crystal  space group  theory  result  expt.
GaSi2P  R3m  r2SCAN, averaged at 300 K  avg. mh* 0.32 m0  -
antimony selenobromide (SbSeBr)  F4̄3m, No. 216  r2SCAN+rVV10, averaged at 300 K  avg. mh* 3.256 m0  -
Al₂TeO₆  P4₂/mnm, No. 136  r2SCAN, averaged at 300 K  avg. mh* 1.38 m0  -
beta-Ga2Se3  Cc  a calculation of effective masses (r2SCAN on HSE06's structure, without spin-orbit coupling)  avg. mh* 0.78 m0; electron DOS mass 0.19 m0; electron effective mass in the lightest direction 0.17 m0; largest principal value of the conduction-band effective mass tensor 0.23 m0; CB to CB+1 separation ΔE at the CBM k-point 0.63 eV; hole density-of-states effective mass 1.45 m0  -
SrBe₂N₂  I4/mcm, No. 140  r2SCAN+rVV10, averaged at 300 K  avg. mh* 2.35 m0  -
perovskite cadmium metastannate  -  a calculation of effective masses (r2SCAN on HSE06's structure, without spin-orbit coupling)  avg. mh* 2.55 m0; electron DOS mass 0.20 m0; electron effective mass in the lightest direction 0.20 m0; largest principal value of the conduction-band effective mass tensor 0.21 m0; CB to CB+1 separation ΔE at the CBM k-point 3.85 eV; hole density-of-states effective mass 2.79 m0  -
CdPO₃  P3̄1m, No. 162  r2SCAN, averaged at 300 K  avg. mh* 3.86 m0  -
SnO  C2/c  r2SCAN, averaged at 300 K  avg. mh* 0.51 m0  -
MgTiNi2Bi2  I-42d  r2SCAN+rVV10, averaged at 300 K  avg. mh* 0.78 m0  -
cuprous chromite (CuCrO₂)  Pnma, No. 62  r2SCAN+U, averaged at 300 K  avg. mh* 1.85 m0  -
Tl3BO3  P63/m  r2SCAN, averaged at 300 K  avg. mh* 1.32 m0  -
Sc₂In₄O₉  P3̄c1, No. 165  r2SCAN, averaged at 300 K  avg. mh* 2.07 m0  -
AlTeI  P21/c  r2SCAN, averaged at 300 K  avg. mh* 1.49 m0  -
Hf2N2S  P-3m1  r2SCAN, averaged at 300 K  avg. mh* 0.48 m0  -
InAlSi₂Te₆  R3, No. 146  r2SCAN+rVV10, averaged at 300 K  avg. mh* 0.53 m0  -
antimonyl iodide (SbOI)  P4/nmm, No. 129  r2SCAN, averaged at 300 K  avg. mh* 0.80 m0  -
Li₈ThO₆  R3̄, No. 148  r2SCAN, averaged at 300 K  avg. mh* 3.09 m0  -
wurtzite-derived Mg₂SbN₃  Cmc2₁, No. 36  a calculation of effective masses (r2SCAN on HSE06's structure, without spin-orbit coupling)  avg. mh* 1.08 m0; electron DOS mass 0.24 m0; electron effective mass in the lightest direction 0.21 m0; largest principal value of the conduction-band effective mass tensor 0.28 m0; CB to CB+1 separation ΔE at the CBM k-point 2.49 eV; hole density-of-states effective mass 2.12 m0  -
2H-molybdenum sulfide selenide  -  r2SCAN+D4, averaged at 300 K  avg. mh* 0.85 m0  -
wurtzite gallium arsenide  P6₃mc, No. 186  r2SCAN+rVV10, averaged at 300 K  avg. mh* 0.54 m0  GaAs (F-43m): hole mass 0.5 m_e (298 K)
KCdSb  Pnma, No. 62  r2SCAN+rVV10, averaged at 300 K  avg. mh* 0.68 m0  -
FeAuSe₂  I4̄2d, No. 122  r2SCAN, averaged at 300 K  avg. mh* 0.68 m0  -
GaGeSe  P6₃mc, No. 186  r2SCAN+rVV10, averaged at 300 K  avg. mh* 0.39 m0  -
KSbI₄  C2/m, No. 12  a calculation of effective masses (r2SCAN on HSE06+D3's structure, without spin-orbit coupling)  avg. mh* 0.65 m0; electron DOS mass 2.97 m0; electron effective mass in the lightest direction 0.25 m0; largest principal value of the conduction-band effective mass tensor 11.58 m0; CB to CB+1 separation ΔE at the CBM k-point 0.62 eV; hole density-of-states effective mass 1.26 m0  -
fergusonite YNbO4  C2/c  r2SCAN, averaged at 300 K  avg. mh* 2.25 m0  -
TlAsO4  I-4  a calculation of effective masses (r2SCAN on HSE06's structure, without spin-orbit coupling)  avg. mh* 8.04 m0; electron DOS mass 0.60 m0; electron effective mass in the lightest direction 0.60 m0; largest principal value of the conduction-band effective mass tensor 0.62 m0; CB to CB+1 separation ΔE at the CBM k-point 5.00 eV; hole density-of-states effective mass 19.37 m0  -
TlGa₃O₆  Cm, No. 8  a calculation of effective masses (r2SCAN on HSE06's structure, without spin-orbit coupling)  avg. mh* 3.90 m0; electron DOS mass 0.22 m0; electron effective mass in the lightest direction 0.21 m0; largest principal value of the conduction-band effective mass tensor 0.24 m0; CB to CB+1 separation ΔE at the CBM k-point 3.74 eV; hole density-of-states effective mass 10.13 m0  -
Li₇BiO₆  R3, No. 146  r2SCAN, averaged at 300 K  avg. mh* 6.38 m0  -
Si₁₀O₁₉  P1, No. 1  r2SCAN, averaged at 300 K  avg. mh* 0.88 m0  -
BeCrO4  I-4  r2SCAN, averaged at 300 K  avg. mh* 5.62 m0  -
tricadmium silicate (Cd₃SiO₅)  P4̄3m, No. 215  a calculation of effective masses (r2SCAN on HSE06's structure, without spin-orbit coupling)  avg. mh* 1.53 m0; electron DOS mass 0.24 m0; electron effective mass in the lightest direction 0.24 m0; largest principal value of the conduction-band effective mass tensor 0.24 m0; CB to CB+1 separation ΔE at the CBM k-point 5.00 eV; hole density-of-states effective mass 5.02 m0  -
scandium oxychloride (ScOCl)  Pmmn, No. 59  r2SCAN, averaged at 300 K  avg. mh* 1.88 m0  -